Calculated properties

| Formula | Space group | Case | Functional | Remark | Total spin magnetic moment of the cell [μB] | Maximum site-projected spin moment [μB] |
|---|---|---|---|---|---|---|
| MgPb₃S₆Sn₂ | P3m1 | substitutional chlorine impurity at the sulfur site (site 6 of 6), 1 in every 18 substituted | DFT-HSE06 | doubtful | 0.500 | 0.018 |
| CsTaP2O8 | C2/m | neutral P interstitial, 48-atom cell | DFT-r2SCAN | - | 1 | 0.212 |
| Ca₂MnO₆Sb | C2/m | substitutional arsenic impurity at the antimony site, 1 in every 4 substituted | TASK | not the ground state | 16 | 3.845 |
| K2NiF4-type Ca₂O₄Si | - | substitutional bismuth impurity at the calcium site, 1 in every 18 substituted | r2SCAN+D3(BJ) | - | 1 | 0.170 |